Computed values

Task: estimate the PBEsol result for ordered Si0.25Ge0.75 in P-4m2.
Answer: isotropic shear modulus μ (Hill approximation) 52.39 GPa, E_Hill 127.6 GPa, mixing enthalpy (reference states: Si and Ge, both in space group Fd-3m) 14.98 meV atom⁻¹, Poisson's ratio (Voigt–Reuss–Hill average) 0.218, vL (polycrystal) 5.618 km/s and polycrystalline shear wave velocity 3.374 km/s

Q: What does Stillinger-Weber (force field) give for ordered Zn0.5Hg0.5Te in P-4m2?
A: The isotropic shear modulus μ (Hill approximation) is 16.64 GPa, the E_Hill is 44.67 GPa, the ΔE_mix vs. F-43m HgTe and F-43m ZnTe is 8.040 meV atom⁻¹, the Poisson's ratio (Voigt–Reuss–Hill average) is 0.342, the vL (polycrystal) is 3.147 km/s and the polycrystalline shear wave velocity is 1.542 km/s.

Task: estimate the SevenNet-0 (machine-learned potential) result for ZrSiN2O in Cm.
Answer: isotropic shear modulus μ (Hill approximation) 53.42 GPa, E_Hill 135.9 GPa, highest phonon frequency at q = 0 for the cell used in the calculation 940.9 1/cm, Poisson's ratio (Voigt–Reuss–Hill average) 0.272, vL (polycrystal) 6.776 km/s and polycrystalline shear wave velocity 3.791 km/s

Task: estimate the MACE-MPA-0 (machine-learned potential) result for Mg3SnSe4 (magnesium tin selenide) in Pm-3m.
Answer: isotropic shear modulus μ (Hill approximation) 28.00 GPa, E_Hill 72.41 GPa, highest phonon frequency at q = 0 for the cell used in the calculation 163.1 1/cm, Poisson's ratio (Voigt–Reuss–Hill average) 0.293, vL (polycrystal) 4.565 km/s and polycrystalline shear wave velocity 2.469 km/s

Q: What does PET-MAD-S 1.6+D3(BJ) (machine-learned potential) give for Ca3MgCl8 (calcium magnesium chloride) in C2/m?
A: The isotropic shear modulus μ (Hill approximation) is 11.67 GPa, the E_Hill is 29.35 GPa, the highest phonon frequency at q = 0 for the cell used in the calculation is 315.1 1/cm, the ΔE_mix vs. P-3m1 MgCl2 and P-3m1 CaCl2 is 13.91 meV atom⁻¹ and the Poisson's ratio (Voigt–Reuss–Hill average) is 0.257.

Task: estimate the PET-OMat-S (machine-learned potential) result for Mg3La3TlGa2 intermetallic in P-6.
Answer: isotropic shear modulus μ (Hill approximation) 28.73 GPa, E_Hill 71.49 GPa, highest phonon frequency at q = 0 for the cell used in the calculation 222.2 1/cm and ΔE_mix vs. P-62m MgLaTl and P-62m MgLaGa 7.570 meV atom⁻¹

Q: What does SevenNet-0 (machine-learned potential) give for MnCo3Pt2Ni2 in C2/m?
A: The isotropic shear modulus μ (Hill approximation) is 63.85 GPa, the E_Hill is 171.5 GPa, the highest phonon frequency at q = 0 for the cell used in the calculation is 245.6 1/cm and the ΔE_mix vs. Cmmm Co2PtNi and Cmmm Mn2PtNi is 14.73 meV atom⁻¹.

Task: estimate the PET-OMAD-S (machine-learned potential) result for HfVB4 in Immm.
Answer: isotropic shear modulus μ (Hill approximation) 221.8 GPa, E_Hill 507.7 GPa, highest phonon frequency at q = 0 for the cell used in the calculation 863.1 1/cm, ΔE_mix vs. P6/mmm HfB2 and P6/mmm VB2 62.71 meV atom⁻¹, Poisson's ratio (Voigt–Reuss–Hill average) 0.145 and vL (polycrystal) 7.882 km/s

Q: What does PET-MAD-S 1.6 (machine-learned potential) give for Si7GeC3Sn3 in Cm?
A: The isotropic shear modulus μ (Hill approximation) is 50.46 GPa, the E_Hill is 127.1 GPa, the highest phonon frequency at q = 0 for the cell used in the calculation is 792.4 1/cm, the Poisson's ratio (Voigt–Reuss–Hill average) is 0.259, the vL (polycrystal) is 5.984 km/s and the polycrystalline shear wave velocity is 3.411 km/s.

Q: What does SevenNet-l3i5 (machine-learned potential) give for SnGeSi4O12 in C2?
A: The isotropic shear modulus μ (Hill approximation) is 28.32 GPa, the E_Hill is 66.13 GPa, the highest phonon frequency at q = 0 for the cell used in the calculation is 1082 1/cm, the ΔE_mix vs. C2 GeSi2O6 and C2 SnSi2O6 is 4.399 meV atom⁻¹, the Poisson's ratio (Voigt–Reuss–Hill average) is 0.168 and the vL (polycrystal) is 4.691 km/s.

Task: estimate the PET-OMat-S (machine-learned potential) result for ordered Hf0.25Zr0.25Ti0.5Ge0.5Si1.5 in C2.
Answer: isotropic shear modulus μ (Hill approximation) 87.30 GPa, E_Hill 212.2 GPa, highest phonon frequency at q = 0 for the cell used in the calculation 373.1 1/cm, ΔE_mix vs. C2 HfTiGeSi3 and C2 ZrTiGeSi3 -0.218 meV atom⁻¹, Poisson's ratio (Voigt–Reuss–Hill average) 0.215 and vL (polycrystal) 6.374 km/s

Task: estimate the PET-MAD-S 1.6 (machine-learned potential) result for Ru2RhPt intermetallic in Pmm2.
Answer: isotropic shear modulus μ (Hill approximation) 115.9 GPa, E_Hill 306.3 GPa and Poisson's ratio (Voigt–Reuss–Hill average) 0.321

Q: What does PET-MAD-S 1.6 (machine-learned potential) give for NbWC2 (niobium tungsten carbide) in P4/mmm?
A: The isotropic shear modulus μ (Hill approximation) is 132.6 GPa, the E_Hill is 345.6 GPa and the ΔE_mix vs. Fm-3m NbC and Fm-3m WC is -6.288 meV atom⁻¹.

Q: What does PET-OMAD-S (machine-learned potential) give for ordered Ga0.5Al0.5Sb in Cm?
A: The isotropic shear modulus μ (Hill approximation) is 27.67 GPa, the E_Hill is 69.62 GPa, the Poisson's ratio (Voigt–Reuss–Hill average) is 0.258, the vL (polycrystal) is 4.162 km/s, the polycrystalline shear wave velocity is 2.377 km/s and the θD from the mean sound velocity is 256.4 K.

Q: What does SevenNet-0+D3(BJ) (machine-learned potential) give for BiSbGa2Te6 in Pm?
A: The isotropic shear modulus μ (Hill approximation) is 9.45 GPa, the E_Hill is 25.43 GPa and the Poisson's ratio (Voigt–Reuss–Hill average) is 0.346.

Q: What does vdW-DF-cx give for ordered Zn0.5Cd0.5Te in P-4m2?
A: The isotropic shear modulus μ (Hill approximation) is 17.36 GPa, the E_Hill is 46.65 GPa, the ΔE_mix vs. F-43m CdTe and F-43m ZnTe is 7.103 meV atom⁻¹, the Poisson's ratio (Voigt–Reuss–Hill average) is 0.344, the vL (polycrystal) is 3.603 km/s and the polycrystalline shear wave velocity is 1.757 km/s.